DFT results

1. tin-doped 2H-WS₂ (P63/mmc) at a doping level of 7.7×10²⁰ atoms/cm³ (4.17% W-site substitution), bulk layered compound, periodic impurities in the neutral charge state, lattice vectors from r2SCAN+rVV10 before doping, SOC off: TASK on r2SCAN+rVV10 geometries (remark: not checked against measurements; its carriers are neither clearly free nor bound) ΔE of the fourth-lowest split CBM level relative to the undoped CBM 0.174 eV, spectral weight of the fourth-lowest level into which the conduction band edge splits 22 %, shift on doping of the fifth-lowest level into which the conduction band edge splits 0.328 eV, spectral weight of the fifth-lowest level into which the conduction band edge splits 8 %